formula  case  functional  remark  standard deviation over atoms of the initial-state Zn 1s shift [eV]  lowest initial-state Zn 1s binding-energy shift (relative to their mean) [eV]  highest initial-state Zn 1s binding-energy shift (relative to their mean) [eV]
amorphous 4:2:3 indium-gallium-zinc oxide  24 Zn atoms, defect-free, quenched sample 3  DFT-r2SCAN  not checked against measurements; a learned potential made the glass  0.30  -0.47  0.71
a-InZnO (In:Zn = 1:2)  48 Zn atoms, defect-free, quenched sample 1  DFT-r2SCAN  not checked against measurements; a learned potential made the glass  0.26  -0.70  0.69
a-InGaZnO4 obtained at a quenching rate of 270 K ps⁻¹  24 Zn atoms, defect-free, quenched sample 3  DFT-r2SCAN  not checked against measurements; a learned potential made the glass  0.37  -0.76  0.82
a-InZnO (In:Zn = 1:1)  36 Zn atoms, defect-free, quenched sample 1  DFT-r2SCAN  not checked against measurements; a learned potential made the glass  0.19  -0.39  0.38
a-InZnO (In:Zn = 2:1)  24 Zn atoms, defect-free, quenched sample 1  DFT-r2SCAN  not checked against measurements; a learned potential made the glass  0.28  -0.62  0.55